First-principles data

Calculations on B-doped wurtzite GaN with B on 8.33% of cation sites ((0001) film, biaxial strain ε = -3%, one quasi-random cation arrangement in a Ga44B4N48 cell) with DFT-PBEsol (remark: the same calculation in r2SCAN+rVV10 missed its lab check) yield an ε_∞ perpendicular to c of 5.59 and an extraordinary component of the high-frequency dielectric tensor, E ∥ c of 6.08. Calculations on the ligand transfer F* + Sn(acac)2 → acac* + SnF(acac), which hands acac to a top In atom (originally bonded to 3 O and 3 F) on fluorinated (111) surface of cubic bixbyite In2O3, 3.4 F atoms/nm² (in-plane supercell area: 1.78 nm2) with RPBE//r2SCAN+rVV10 (remark: r2SCAN+rVV10 missed its lab check on barriers; a higher saddle may lie on the way; a lower path may exist; the barrier may be largely the molecule's release from another site) yield a ΔE‡ relative to the adsorbed state of 1.28 eV, an E_TS − E_separated reactants of 1.97 eV and a barrier for the reverse step, starting from the adsorbed products of 1.05 eV. Calculations on the ligand transfer F* + CCl4 → Cl* + CFCl3, which hands Cl to a top Zr atom (originally bonded to 6 F) on β-ZrF4 (100) facet (in-plane supercell area: 1.54 nm2) with RPBE//r2SCAN+rVV10 (remark: r2SCAN+rVV10 missed its lab check on barriers) yield a ΔE‡ relative to the adsorbed state of 0.64 eV, an E_TS − E_separated reactants of 1.34 eV, a reverse reaction barrier with an intermediate as the initial state of 0.03 eV and a largest cumulative energy rise from any state to a later one on the reaction and desorption pathway of 1.34 eV. With r2SCAN molecular dynamics, we obtain for one impact of a neutral 25 eV H atom on bare monoclinic HfO2(-111) (incident along the normal, on a line that passes 0.80 Å from O 1.2 Å below the top and 1.59 Å from Hf 1.2 Å below the top, slab at 0 K, depths below the host's highest atom, negative above it) (remark: one trajectory, not a mean) a potential energy change at 0.1 fs of -0.05 eV, a potential energy change at 1 fs of -0.10 eV, a potential energy change at 1.9 fs of -0.13 eV, a potential energy change at 2.9 fs of 0.07 eV, a potential energy change at 3.8 fs of 1.00 eV and a potential energy change at 4.7 fs of 3.90 eV.